vdW-DF-C09 predicts that C3Cr2Hf2 (space group R3m) has a density of states within about 0.2 eV of the Fermi energy of 0.286 states/eV per atom.

WC predicts that a 2D sheet of S2Se2SnZr (strained +0.5% along both in-plane axes) has a density of states within about 0.2 eV of the Fermi energy of 0.141 states/eV per atom.

As measured, Pt (Fm-3m) has a shear modulus of 60.9 GPa (fcc), a Young's modulus of 173 GPa (293 K, 99.9% Pt), a C11 of 347 GPa (cubic, single crystal, 298 K) and a C12 of 251 GPa (cubic, single crystal, 298 K). r²SCAN gives face-centered cubic Pt a density of states within about 0.2 eV of the Fermi energy of 1.773 states/eV per atom, a ⟨vF⟩ of 4.316 10⁵ m/s, a GH of 52.61 GPa, an E_VRH of 148.3 GPa, a second-order elastic constant C11 of 332.1 GPa and a second-order elastic constant C12 of 244.8 GPa.

r²SCAN-L predicts that HfCuGe (space group P63/mmc) has a density of states within about 0.2 eV of the Fermi energy of 0.338 states/eV per atom.